First-principles data

At the harmonic transition-state theory on RPBE//rev-vdW-DF2 level, the reaction Ru(hfac)2(CO)2* → Ru(hfac)2(CO)* + CO* on Ru(0001) precovered with 3.8 NH per nm² (1.59 nm² cell, hfac: hexafluoroacetylacetonate) (remark: any barrier to entering the layer is left out; may be too fast, as any rise to the separated fragments isn't counted) shows a log10 of the probability of reaction per impinging gas molecule at 300 °C, provided the layer does not block it of -16.8.